Simulation summary

1. aqueous [Cu(H2PO2)(H2O)2], distorted T-shaped, singlet, ligand bound by 1 O; ligand, in any protonation state: hypophosphite: ωB97M-V/SMD//B3LYP-D4 with no outer waters HOMO energy -8.658 eV, LUMO energy (may be a diffuse state) 0.614 eV, continuum solvation energy -93.4 kJ/mol, dipole moment 9.10 D
2. gaseous GeF4(thf), name: tetrafluoro(tetrahydrofuran)germanium: G0W0@ωB97X-D3(BJ)//ωB97X-D3(BJ) binding energy of occupied level 1 (counted from the highest, with levels of like energy grouped) 11.8 eV, binding energy of occupied level 2 (counted from the highest, with levels of like energy grouped) 13.2 eV, binding energy of occupied level 3 (counted from the highest, with levels of like energy grouped) 13.4 eV, binding energy of occupied level 4 (counted from the highest, with levels of like energy grouped) 13.8 eV, binding energy of occupied level 5 (counted from the highest, with levels of like energy grouped) 14.0 eV, binding energy of occupied level 6 (counted from the highest, with levels of like energy grouped) 14.1 eV
3. β-Si3N4(0001) with 6.0 OH and 6.0 NH per nm², Cl atom (bonded to Zr; accepting 2 H bonds from O; one of 4 alike) of intact adsorbed ZrCl4, coverage 0.67 per nm²: r²SCAN ΔSCF on r²SCAN+rVV10 geometries (remark: not checked against measurements; the surface is metastable, as it has a lower form; a bond of the surface opens) core-level Cl 2p3/2 binding-energy shift (relative to Cl bonded to Zr in gaseous ZrCl4) -1.68 eV, initial-state part of the Cl 2p3/2 shift (relative to Cl bonded to Zr in gaseous ZrCl4) -0.72 eV, final-state (screening) part of the Cl 2p3/2 shift (relative to Cl bonded to Zr in gaseous ZrCl4) -0.96 eV
4. Ni2Si (Pnma), Nb migration by the vacancy mechanism, on Ni's site, paired with a vacancy of Ni, axes b < a < c: r2SCAN meta-GGA (remark: this method missed its lab check) activation energy of diffusion at a fixed vacancy concentration 1.57 eV